DFT results

Crystal & Space group & Case & Theory & Remark & Result \\
\hline
Mn$_3$WP$_2$As$_2$ & Pm & - & r2SCAN & doubtful: it includes the strain energy of another functional's geometry & energy of formation -0.3 eV per atom \\
CsRbSc2Se4 & C2/m & -1.5% uniaxial strain along [001] & PBE & - & hole mass (harmonic mean over directions) 0.388 m_e; energy relative to the unstrained cell 1.195 meV/atom; uniaxial stress, positive in tension -0.845 GPa \\
GeZrN2 & R-3m & - & rVV10 & - & lowest optical phonon at the zone centre (negative if imaginary) -153.7 cm⁻¹ \\
FePdB2 & Imma & - & PET-OMat-S (machine-learned potential) & - & lowest optical phonon at the zone centre (negative if imaginary) 94.91 cm⁻¹ \\
RbCuTe & P4/nmm & (001)-plane biaxial strain: +1% & r²SCAN+D3(BJ) & without LO-TO splitting & top optical phonon 122 cm⁻¹ \\
SnGe3S2Se2 & Pm & - & rVV10 & - & lattice constant a 4.459 Å; lattice constant b 3.921 Å; lattice constant c 11.21 Å; density 4.733 g/cm³; mean distance to the nearest neighbour 2.535 Å; β of the conventional cell 90.44 ° \\
zinc-blende GaSb & F-43m & +0.75% biaxial strain in the (110) plane & PET-OMat-S+D3(BJ) (machine-learned potential) & - & energy relative to the unstrained cell 1.024 meV/atom; mean in-plane stress, positive in tension 0.764 GPa \\
Ga$_3$AlAsSb$_3$ & R3m & - & BLYP+D3 & doubtful: it includes the strain energy of another functional's geometry & energy of formation -0.3 eV per atom \\
CdHg2S3 & Imm2 & - & RPBE & doubtful: the gap is so narrow that the bands may be inverted & hole mass (harmonic mean over directions) 0.091 m_e \\
Mg$_2$SnGeO$_6$ & R3 & +2.25% [0001]/[11$\bar{2}$0] shear strain & RPBE & doubtful: it includes the strain energy of another functional's geometry & energy relative to the unstrained cell 1.382 meV/atom \\
MgCdZn$_2$S$_4$ & P3m1 & - & PBEsol & - & hole mass (harmonic mean over directions) 0.511 m_e \\
ZrTa2Ge3 & P-3m1 & - & r2SCAN & - & computed band gap 0.0 eV \\